Simulation summary

At the ωB97M-V//ωB97X-D3(BJ) level, gaseous SnH2(tBu)⁻ (anion of: (tert-butyl)dihydridotin) shows a ground-state spin multiplicity of 1.
At the RPBE level, a Ga dangling bond (backed by two As and one O) near the interface of Al2O3 on Ga-terminated GaAs(001) (0.8 Å into the GaAs from interface 1, the upper cation-terminated (001) face of GaAs against Al2O3, total charge 0, reaction: Ga-H + H′2 → Ga-H′ + HH′) (remark: one path at one site in one model; a doubtful saddle; no saddle lies above both ends; not checked against measurements) shows an energy of the transition state relative to the neutral passivated site alone and H2 in the gas of 2.00 eV.
According to r2SCAN+rVV10, interstitial H inside the layer in free-standing monolayer 2H-MoTe2 (remark: not checked against measurements) has a formation energy when neutral (from H2 gas) of 0.70 eV.
According to scalar-relativistic r2SCAN, the He + Ir system (two neutral atoms in free space) (spin-polarized (unrestricted), lowest state found) has a net number of unpaired spins (0.8 Å apart) of 1, a net number of unpaired spins (0.9 Å apart) of 1, a net number of unpaired spins (1 Å apart) of 1, a net number of unpaired spins (1.1 Å apart) of 1, a net number of unpaired spins (1.2 Å apart) of 1 and a net number of unpaired spins (1.3 Å apart) of 1.
At the PBEsol level, a substitutional Ga dopant in hexagonal close-packed ruthenium (remark: this method missed its lab check) shows a relaxation volume of 0.9 Å³, a slope of the formation energy with tensile biaxial strain in the (001) plane of 4 meV/% and a slope of the formation energy with tensile strain under uniaxial stress along [100] of 1 meV/%.
At the HSE06 ΔSCF on r2SCAN+rVV10 geometries level, a Hf atom (in C6H18HfN3; bonded to 3 N, and to 2 O of the surface) of reacted Hf(NMe2)4 (split into C6H18HfN3 (on Hf and O) and C2H7N (with H from the slab, with no bond to the surface)) on hydroxylated (-111) surface of monoclinic HfO₂ with 2.3 terminal and 2.3 bridging OH groups per nm² (surface coverage 0.76 nm⁻²) (remark: not checked against measurements; other products may be lower; less sure for a transition metal in a compound) shows a core-level Hf 4f7/2 binding-energy shift (relative to Hf bonded to 4 N in gaseous Hf(NMe2)4) of 0.38 eV.
At the PBE0-D3(BJ) on r2SCAN+rVV10 geometries level, the reaction Si-O + H2 → Si-H + H-O of one molecule with one Si-O bond in FSG (SiOF) with 7 at.% F (modeled as Si₃₆F₈O₆₈) (for one representative 1.62 Å Si–O bond, attacked Si coordinated by 4 O, leaving O by 2 Si, Si–O–Si angle 128°) (remark: barely checked against measurements; the glass is a bond-switching model; probably about 0.2 eV too low, to judge by coupled cluster on molecules; a higher saddle may lie on the way) shows a transition-state energy (relative to the free gas and the empty glass) of 2.64 eV and an activation barrier (from the molecule's lowest state beside the bond) of 2.79 eV.
According to r²SCAN, an O atom (neighbours Zn at 1.91 Å (which has 3 O), In at 2.24 Å (6 O), In at 2.26 Å (5 O), In at 2.43 Å (4 O); 2.39 Å from the defect) at an O vacancy (charge +1; the missing O was bonded to 1 In and 2 Zn; nearest metals Zn at 1.8 Å, In at 2.0 Å, Zn at 2.3 Å, Zn at 3.4 Å and Zn at 3.5 Å) in a-In-Zn-O (cation ratio In:Zn = 1:1) (remark: a learned potential made the glass; this form is never the stable one in HSE06) has a net s spin on the atom (in its PAW sphere) of 0.006 electrons and a net p spin on the atom (in its PAW sphere) of 0.058 electrons.